We ran SCAN on ZrNiCuAl (F-43m) and found that its energy of formation is -0.6 eV per atom. When LuOsSi3 (I4mm) is calculated with optPBE-vdW, the calculated band gap is 0.0 eV. When Pt3Cu2 (P-3m1) is calculated with r2SCAN, the density is 16.91 g/cm³, the mean distance to the nearest neighbour is 2.639 Å, the lattice constant a is 2.709 Å, the lattice constant c is 11.01 Å and the mean distance from the Cu site to its 12 nearest neighbours is 2.676 Å. When Pd2Ni (I4/mmm) (+2% uniaxial strain along [001]) is calculated with OFR2, the net moment is 0.5 μB per atom.